First-principles data

* HfZrS2Te2 (P3m1): HSE (remark: doubtful) computed minimum direct energy gap 0.837 eV
* rock salt PbS, +1% strain along [110], no Poisson relaxation: LDA (remark: doubtful: the gap is so narrow that the bands may be crossed or inverted) computed minimum direct energy gap 0.083 eV [experiment: unstrained PbS (rocksalt, Fm-3m): smallest direct gap = 0.41 eV (300 K, direct)]
* MgGa2SiN4 (No. 121), under biaxial strain of +3% in the (001) plane: GW (G0W0@r²SCAN) computed minimum direct energy gap 4.340 eV
* Ge2Si (No. 119): HSE computed minimum direct energy gap 1.083 eV